Calculated properties

Formula & Symmetry & Case & Method & Result \\
\hline
ordered Ga$_{0.5}$Al$_{0.5}$N & P4/mmm & -3% uniaxial strain along [001] & HSE06@PBE & calculated smallest direct gap 2.966 eV \\
zinc-blende InN & - & -2.4% biaxial strain in the (001) plane, other dimensions held & PET-MAD-S 1.6 (machine-learned potential) & energy relative to the unstrained cell 17.33 meV/atom; mean in-plane stress, positive in tension -7.824 GPa \\
Ta$_{2}$VN$_{3}$ & Immm & - & DFT-PBEsol & density 12.68 g/cm³; mean distance to the nearest neighbour 2.123 Å; lattice constant a 3.042 Å; lattice constant b 4.305 Å; lattice constant c 9.095 Å; mean distance from the Ta site to its 6 nearest neighbours 2.165 Å \\
ScGe$_{2}$SbTe$_{5}$ & P3m1 & +1.5% shear strain between [1-100] and [0001] & r2SCANh & calculated band gap 0.70 eV \\